DFT results

At the r²SCAN+rVV10 level, Pt(MeCp)Me3 adsorbed on bare Si(100), with buckled dimers (p(2×2)) (coverage 0.85 per nm², reacted: split into PtC8H13 (on Si) and CH3 (on Si), 4 Pt-C bonds opened) (remark: this method missed its lab check; other products may be lower) shows an adsorption energy with surface reaction, referenced to the gas-phase molecule (exothermic negative) of -4.26 eV.
According to r²SCAN+rVV10, C2H4(ads) on a-SiO2, Si-CH3 site density 4.1 /nm² (coverage 0.69 per nm², reacted: C3H7 (with CH3 from the surface, on Si)) (remark: not checked against measurements; one small patch, and a learned potential made the glass; other products may be lower) has an adsorption energy with surface reaction, referenced to the gas-phase molecule (exothermic negative) of -1.22 eV.
At the RPBE-D3//r²SCAN+rVV10 level, atomic F adsorbed on hydroxylated α-Al2O3(0001), with 15.3 bridging OH per nm² (coverage 0.73 per nm², reacted: HF (with H from the surface, unbound)) (remark: not checked against measurements; other products may be lower) shows an adsorption energy with surface reaction, referenced to the gas-phase molecule (exothermic negative) of -1.87 eV.
At the HSE06-D3//r²SCAN+rVV10 level, COS on the hydroxylated (-111) facet of monoclinic-phase HfO2 bearing both terminal (2.3 nm⁻²) and bridging (2.3 nm⁻²) OH (coverage 0.76 per nm², reacted: CHSO2 (with OH from the surface, on Hf)) (remark: not checked against measurements; other products may be lower) shows an adsorption energy with surface reaction, referenced to the gas-phase molecule (exothermic negative) of -1.01 eV.